First-principles data

CaMgPt6O8 (Pm-3), +3% biaxial strain in the (110) plane by DFT-PBE (remark: doubtful) → density of states within about 0.4 eV of the Fermi level 0.242 states/eV per atom
V3ReS8 (Pmm2) by r2SCAN+D3(BJ) → density of states within about 0.4 eV of the Fermi level 0.164 states/eV per atom, spin polarisation near the Fermi level -38.65 %, largest spin moment on one atom 0.866 μB
Si6Ge5Sn (P3m1), +1% uniaxial strain along [0001] by DFT-PBEsol → density of states within about 0.4 eV of the Fermi level 0.085 states/eV per atom, energy relative to the unstrained cell 1.007 meV/atom, uniaxial stress, positive in tension 1.422 GPa
Pd5NiTe6 (P-3m1) by DFT-PBE → density of states within about 0.4 eV of the Fermi level 0.578 states/eV per atom
Hg3Cd3STe5 (Pmmm) by DFT-r2SCAN → density of states within about 0.4 eV of the Fermi level 0.315 states/eV per atom
Ag9InSb2 (P-6m2) by optB88-vdW → density of states within about 0.4 eV of the Fermi level 0.324 states/eV per atom
ZrSi5C3Ge3 (Pm), at 16 GPa by DFT-PBE → density of states within about 0.4 eV of the Fermi level 0.242 states/eV per atom
Fe3CoB4 (Pc) by DFT-PBE → density of states within about 0.4 eV of the Fermi level 0.686 states/eV per atom, spin polarisation near the Fermi level -57.45 %, largest spin moment on one atom 1.428 μB
NiMn2Te4 (Fd-3m) by WC (remark: doubtful) → density of states within about 0.4 eV of the Fermi level 0.562 states/eV per atom, spin polarisation near the Fermi level 40.71 %, largest spin moment on one atom 3.518 μB
CsOs2O6 (Fd-3m), -1.5% biaxial strain in the (001) plane by DFT-PBE → density of states within about 0.4 eV of the Fermi level 0.613 states/eV per atom, energy relative to the unstrained cell 5.534 meV/atom, mean in-plane stress, positive in tension -4.075 GPa
ZrMoCS (P3m1), P3m1 order with 50% unlike pairs by DFT-PBE → density of states within about 0.4 eV of the Fermi level 0.518 states/eV per atom
CoCu3Al8 (C2), +1% biaxial strain in the (001) plane by DFT-PBE → density of states within about 0.4 eV of the Fermi level 0.398 states/eV per atom
Mn2CoNiP2 (Pmn21), +3% biaxial strain in the (001) plane by DFT-PBEsol → density of states within about 0.4 eV of the Fermi level 0.588 states/eV per atom, spin polarisation near the Fermi level -43.74 %, largest spin moment on one atom 2.486 μB, energy relative to the unstrained cell 20.15 meV/atom, mean in-plane stress, positive in tension 9.955 GPa
RuC2 (Pmmn) by DFT-PBE → density of states within about 0.4 eV of the Fermi level 0.611 states/eV per atom, highest zone-centre vibration of the computed cell 1480 cm⁻¹, Drude plasma energy (mean over directions) 4.756 eV, resistivity times mean free path, ρλ (mean over directions) 8.454 10⁻¹⁶ Ω m²
WMo2VS8 (P-6m2) by PBE+D3(BJ) → density of states within about 0.4 eV of the Fermi level 0.158 states/eV per atom, spin polarisation near the Fermi level -22.44 %, largest spin moment on one atom 0.727 μB
ZrPt7Si5Ge3 (Pm) by DFT-PBE → density of states within about 0.4 eV of the Fermi level 0.316 states/eV per atom
Cr3O (P-31c), +2.4% uniaxial strain along [0001] by LAK → density of states within about 0.4 eV of the Fermi level 1.058 states/eV per atom
MoCoAl10 (R-3), +0.8% biaxial strain in the (0001) plane by WC → density of states within about 0.4 eV of the Fermi level 0.475 states/eV per atom
RuCoSi (Pm) by DFT-PBE → density of states within about 0.4 eV of the Fermi level 0.903 states/eV per atom
Nb2Sn2S6TeSe (P3m1) by DFT-PBE → density of states within about 0.4 eV of the Fermi level 0.384 states/eV per atom
Ag2Cu7Sn3 (P3m1) by DFT-PBEsol → density of states within about 0.4 eV of the Fermi level 0.234 states/eV per atom
Ru3O4 (Fd-3m) by LDA+U → density of states within about 0.4 eV of the Fermi level 1.110 states/eV per atom, spin polarisation near the Fermi level -7.18 %, largest spin moment on one atom 0.307 μB
Nb3WNi4Si4 (Pm), -0.8% biaxial strain in the (001) plane by DFT-PBEsol → density of states within about 0.4 eV of the Fermi level 0.571 states/eV per atom, energy relative to the unstrained cell 2.188 meV/atom, mean in-plane stress, positive in tension -3.100 GPa
NbW3S5Se3 (Pm), +2.25% biaxial strain in the (001) plane, other dimensions held by GFN1-xTB (tight binding) → density of states within about 0.4 eV of the Fermi level 0.365 states/eV per atom
Ta5Ge3 (I4/mcm), +1% uniaxial strain along [110] by DFT-PBEsol → density of states within about 0.4 eV of the Fermi level 0.385 states/eV per atom
MnFe2 (C2/m), -1.5% uniaxial strain along [100] by DFT-PBEsol (remark: doubtful) → density of states within about 0.4 eV of the Fermi level 1.183 states/eV per atom, largest spin moment on one atom 1.339 μB, energy relative to the unstrained cell 2.954 meV/atom, uniaxial stress, positive in tension -5.883 GPa
Mg14SnSb (Amm2), -0.8% biaxial strain in the (001) plane by DFT-PBEsol → density of states within about 0.4 eV of the Fermi level 0.422 states/eV per atom, mean in-plane stress, positive in tension -0.733 GPa
ordered Hf0.875Zr0.125C (C2/m), at 5 GPa by DFT (LDA) → density of states within about 0.4 eV of the Fermi level 0.140 states/eV per atom
Ba2CaNb3O9 (Cmmm) by DFT-PBEsol → density of states within about 0.4 eV of the Fermi level 0.238 states/eV per atom
AlZrTaC3 (C2/m) by DFT-PBE → density of states within about 0.4 eV of the Fermi level 0.213 states/eV per atom, energy relative to the Imm2 order 11.99 meV/atom
CsK2 (P63/mmc) by DFT-PBEsol → density of states within about 0.4 eV of the Fermi level 0.692 states/eV per atom
RuCoNi2Ge4 (Pm), +3% biaxial strain in the (001) plane, other dimensions held by DFT-PBEsol → density of states within about 0.4 eV of the Fermi level 0.488 states/eV per atom, energy relative to the unstrained cell 27.29 meV/atom, mean in-plane stress, positive in tension 10.00 GPa